Computed values

Within r2SCAN meta-GGA, a Ga atom (bonded to 4 O; 2.65 Å from the defect) at an O vacancy (charge 0; the missing O was bonded to 1 In, 1 Ga and 2 Zn; nearest metals In at 1.7 Å, Zn at 1.9 Å, Zn at 2.1 Å, Ga at 2.6 Å and In at 3.3 Å) in amorphous InGaZnO4 (remark: not checked against measurements; a learned potential made the glass; with the core hole its sign may differ) is found to have an initial-state ΔBE(Ga 1s) vs. the Ga mean in the defect-free film of 0.37 eV and an initial-state gallium 1s core-electron binding energy minus that of the same atom without the defect of 0.12 eV. Within RPBE//rev-vdW-DF2, splitting of CoH(PF3)2* into CoH(PF3)* + PF3* on the mixed cobalt/silicon-terminated CoSi(100) surface (remark: this method puts whole depositions too far uphill) is found to have an energy of reaction with all species adsorbed separately of -0.48 eV. the gas-phase dissociative ionization e⁻ + In(CH2SiMe3)Cl2 → InCl2 + CH2SiMe3⁺ (rearranged) + 2 e⁻ was studied in ωB97M-V//ωB97X-D3(BJ) (remark: not checked against measurements), where its minimum energy thermochemically required for the reaction at 0 K equals 9.14 eV. Within LAK on r2SCAN geometries, an In atom (bonded to 6 O; 2.68 Å from the defect) at an O vacancy holding two H (charge 0; as two H on metals; the missing O was bonded to 2 Ga and 1 Zn; nearest metals Ga at 1.7 Å, Zn at 2.0 Å, Ga at 2.0 Å, Ga at 3.1 Å and In at 3.4 Å) in amorphous In-Ga-Zn-O (In:Ga:Zn = 1:3:2) (remark: such values missed their lab check, which had only other elements; a learned potential made the glass) is found to have a quadrupole coupling constant C_Q of ¹¹⁵In of 319 MHz. polar orthorhombic (Pca21) Hf0.5Zr0.5O2 with Mg on 3.12% of the cation sites and compensating vacancies on 1.56% of the O sites ((111) film at -2% biaxial strain, one quasi-random Zr16Hf15MgO63 cell, uniform polarization reversal with oxygen crossing the cation planes, through Pbcm) was studied in r2SCAN+rVV10, where its mean distance moved by the anions relative to the cations equals 0.676 angstrom and its path-averaged Z* per anion equals -2.00 e. The reaction LaCl3* → La vacancy + LaCl3(g) at a top La atom (originally bonded to 9 F) on (0001) LaF3 surface (periodic surface cell, 1.33 nm² in area) was studied in HSE06-D3(BJ)//r2SCAN+rVV10 (remark: not checked against measurements), where its energy change on desorption of the etch product equals 6.67 eV. surface decomposition of CoCl2* to CoCl* + Cl* on the Si termination of CoSi2(111) was studied in RPBE//rev-vdW-DF2 (remark: this method puts whole depositions too far uphill), where its energy of reaction with all species adsorbed separately equals -0.05 eV. The reaction O-H* + Hf(OtBu)4 → O-Hf(OtBu)3* + tBuOH (Hf(OtBu)4 = tetrakis(tert-butoxo)hafnium) at a full inhibitor layer of trimethoxy(propyl)silane (bound by Si(nPr)(OMe)3 + H* → SiC5H13O2* + CH4O; 2.5 per nm²), less one molecule per cell, on OH-terminated amorphous HfO2 (6.7 OH nm⁻²) (1.19 nm² of surface per supercell) was studied in optB88-vdW//r2SCAN+rVV10 (remark: not checked against measurements; from a constrained structure, not a true saddle; one patch of a glass that a learned potential made; the top may be a constrained point on the way into the layer), where its energy of the transition state with respect to the separated reactants equals -0.50 eV and its shift of the transition-state energy by the inhibitor, inhibited less uninhibited surface, each at its best site equals 1.55 eV. Within ωB97M-V//ωB97X-D3(BJ), the gas-phase dissociation W(CO)2(NH3)⁺ → W(CO)2⁺ + NH3 (remark: not checked against measurements; a ground state's spin is unsure) is found to have a ΔE of dissociation at 0 K of 2.36 eV. A Si atom (bonded to O and 3 C) of intact adsorbed SiMe3(OH) on clean RuAl(110) (coverage = 1.00/nm2) was studied in RPBE ΔSCF on r2SCAN+rVV10 geometries (remark: its lab check passed, but had no case like this; the hole is probably overscreened in this small cell), where its BE(Si 2p3/2) relative to the Fermi edge with single-line experimental calibration equals 101.42 eV. Within ωB97X-D3(BJ), gaseous In(CF3)2 (name: bis(trifluoromethyl)indium) is found to have an In partial atomic charge (Hirshfeld) of 0.47 e, a Hirshfeld charge on each trifluoromethyl ligand of -0.24 e, a Hirshfeld spin population on the In atom of 0.66 and a Hirshfeld spin population on each trifluoromethyl ligand of 0.17. Within LC-ωPBE-D3(BJ)/SMD//B3LYP-D4, OH⁻ attack on SiH2(SiH3)–F (molecular model of silicon after a halogen etch) in water with rupture of the Si–F bond (3 additional explicit H₂O, etchant at 1 mol L⁻¹, associative reaction path) (remark: this method missed its lab check; the change with temperature is unreliable; rough, as its top isn't a saddle) is found to have a decadic logarithm of the Eyring–Polanyi rate per bond in s⁻¹ at 80 °C with etchant at 1 mol dm⁻³ of 6.2. Tricarbonyl(2,3-dimethylbutadiene)ruthenium adsorbed on bare Mo(110) surface (supercell area 1.12 nm², p_gas = 10 Pa) was studied in transition-state theory on rev-vdW-DF2//r2SCAN+rVV10 (remark: this method missed its lab check on desorption), where its log10(equilibrium coverage) of the molecularly adsorbed species at 250 °C, as a fraction of sites and with reactions neglected equals 0.0. Within rev-vdW-DF2, NH3* on Ir(111) at an acac precoverage of 1.9 nm⁻² (1.61 nm² cell, acac: acetylacetonate) (remark: this method missed its lab check on clean surfaces; the clean surface's cell may differ in width) is found to have a ΔE_ads relative to the clean surface (positive = weaker adsorption) of -0.10 eV. the molecular N2 interstitial defect in amorphous InZnO (In/Zn = 1/2) (next to a void, where at charge 0 it settles as molecular N2, both N atoms lacking metal bonds, Fermi level at the bottom of the conduction band, N2 gas as the reference state) was studied in HSE06 hybrid DFT (remark: a learned potential made the glass; not checked against measurements; without dispersion; one site in one model), where its defect formation energy E^f[X^q] for q = 0 equals 1.61 eV. [MnO3(OH)] in water (T-4 geometry, singlet spin state) was studied in ωB97M-V/SMD//B3LYP-D4 with no outer waters, where its lowest Mn–oxo Wiberg bond index equals 1.59, its greatest Wiberg BO of any Mn–oxo bond equals 1.60 and its Wiberg bond order of the Mn–hydroxide bond equals 0.76. Within transition-state theory on rev-vdW-DF2//r2SCAN+rVV10, MoCl5 adsorbed on a full inhibitor layer of pyridine (bound by pyridine → pyridine*; 2.5 per nm²), less one molecule per cell, on bare Ru(0001) (1.57 nm² cell, gas at 10 Pa) (remark: not checked against measurements; with estimated vibrations) is found to have a log10(equilibrium coverage) of the molecularly adsorbed species at 400 °C, as a fraction of sites and with reactions neglected of 0.0. Within r2SCAN molecular dynamics, the recoil ejection of SiF3 from the surface of initially clean Si(100)-p(2×2) (asymmetric dimers) with 13.5 F/nm² added (COM kick to SiF3 along the outward normal, E_recoil = 4.865 eV, 1 Si-Si bond to slab, group's Si at depth 1.24 Å from topmost atom, A_cell = 1.18 nm², T = 0 K, one run) is found to have a kinetic energy of SiF3 along the surface normal at t = 264.44 fs of 0.24 eV. Within PBEsol on r2SCAN+rVV10 geometries, a free-standing (111) slab of polar orthorhombic (Pca21) ZrO2 with 8 cation layers (polar axis along c, in-plane lattice parameters relaxed, areas refer to the as-cut cell, clean surfaces) (remark: not checked against measurements) is found to have a bulk energy difference ΔE, parent phase minus monoclinic (P21/c) phase of 52.3 meV per cation and a vacuum level step across the film (positive-polarization side minus negative-polarization side) of -2.45 eV. Within r2SCAN+rVV10, the 180° domain wall parallel to (10-10) in BeO (wurtzite, P6_3mc) (zigzag-oriented inversion boundary, IDB* structure) (remark: not checked against measurements) is found to have a domain-wall energy of 229.8 mJ/m², a domain-wall motion barrier per unit wall area of 511.4 mJ/m², an activationless field for motion of the whole domain wall at 0 K of 34 MV/cm and a polarization change across the domain wall of 248.6 μC cm⁻². Within ωB97M-V//ωB97X-D3(BJ), gaseous SiH2Me2 (name: dimethylsilane) is found to have a C 2p contribution to the orbital from which the electron is removed in vertical ionisation of 68 %, a Si 3p contribution to the orbital from which the electron is removed in vertical ionisation of 18 %, a H 1s contribution to the orbital from which the electron is removed in vertical ionisation of 8 % and a hole-orbital RMS radius (vertical ionisation) of 1.8 angstrom. Within scalar-relativistic r2SCAN, an isolated system of one neutral tellurium atom and one neutral tungsten atom (most stable electronic state found) is found to have a HOMO eigenvalue at an interatomic distance of 1.5 Å of -3.89 eV, a HOMO eigenvalue at an interatomic distance of 1.6 Å of -4.80 eV, a HOMO eigenvalue at an interatomic distance of 1.8 Å of -4.70 eV, a HOMO eigenvalue at an interatomic distance of 2 Å of -4.72 eV, a HOMO eigenvalue at an interatomic distance of 2.2 Å of -4.05 eV and a HOMO eigenvalue at an interatomic distance of 2.4 Å of -4.31 eV. An O atom (bonded to 3 In; to 4 In without the defect; 2.68 Å from the defect) at interstitial H (charge -1; as a hydroxyl; nearest metals In at 2.4 Å, In at 2.7 Å, In at 2.7 Å, In at 2.7 Å and In at 2.8 Å) in amorphous In-Zn mixed oxide with a molar In-to-Zn ratio of 5:1 was studied in LAK on r2SCAN geometries (remark: such values missed their lab check; a learned potential made the glass; it may ionize in a larger cell; metals trap two of the electrons, and in HSE06 such forms are almost never as stable as charge +1), where its ¹⁷O NMR quadrupolar coupling parameter C_Q equals 3.76 MHz. Within LAK on r2SCAN geometries, an In atom (bonded to 4 O; 3.08 Å from the defect) at an O vacancy holding one H (charge +1; as H on metal; the missing O was bonded to 3 In; nearest metals In at 2.0 Å, In at 2.3 Å, In at 2.4 Å, In at 3.1 Å and In at 3.6 Å) in amorphous In-Ga-Zn-O (In:Ga:Zn = 10:1:1) (remark: such values missed their lab check, which had only other elements; a learned potential made the glass) is found to have a quadrupole coupling constant C_Q of ¹¹⁵In of 163 MHz.